Calculated properties

cesium orthovanadate (Cs3VO4) in I-42m was studied in PBEsol (remark: without LO-TO splitting), where its top optical phonon equals 806 cm-1.

PH4Br in P4/nmm was studied in LDA (remark: without LO-TO splitting), where its top optical phonon equals 2296 cm-1.

Within r²SCAN+D3(BJ), In3AlS6 in Cm (at 4 GPa) (remark: without LO-TO splitting) is found to have a top optical phonon of 557 cm-1.

Pt3Rh in Pm-3m was studied in r2SCAN (remark: without LO-TO splitting), where its top optical phonon equals 203 cm-1.

Within PET-OMat-S (machine-learned potential), LuPt2Si2 in I4/mmm (same cell size and shape as LuCr2Si2) (remark: without LO-TO splitting) is found to have a top optical phonon of 536 cm-1.

Within PBEsol, GaAlO3 in R-3 (remark: without LO-TO splitting) is found to have a top optical phonon of 703 cm-1.

Ni2Ge in P63/mmc (-1% biaxial strain in the (11-20) plane) was studied in PBEsol (remark: without LO-TO splitting), where its top optical phonon equals 303 cm-1.

NaMgAsO4 in I-4 (at 5 GPa) was studied in r2SCAN (remark: without LO-TO splitting), where its top optical phonon equals 868 cm-1.

Nb2GaC MAX phase in P63/mmc (+2.4% biaxial strain in the (10-10) plane, other dimensions held) was studied in PBEsol (remark: without LO-TO splitting), where its top optical phonon equals 643 cm-1.

AuInTe4 in C2/m was studied in HSE06 (remark: without LO-TO splitting), where its top optical phonon equals 184 cm-1.

Within r2SCAN, Ga3Al2BP6 in P3m1 (on the lattice of Ga3Al2BAs6) (remark: without LO-TO splitting) is found to have a top optical phonon of 666 cm-1.

Pd5PtAg2 in P2/m was studied in EAM (force field) (remark: without LO-TO splitting), where its top optical phonon equals 212 cm-1.

Within PBEsol, cubic pyrochlore calcium pyrotantalate (remark: without LO-TO splitting) is found to have a top optical phonon of 899 cm-1.

Within MACE-MPA-0 (machine-learned potential), SrAgCu2 in R-3m (remark: without LO-TO splitting) is found to have a top optical phonon of 184 cm-1.

Within r2SCAN, Nb2Ru in P4/mmm (remark: without LO-TO splitting) is found to have a top optical phonon of 246 cm-1.

ScGa2 in P6/mmm was studied in HSE12s (remark: without LO-TO splitting), where its top optical phonon equals 252 cm-1.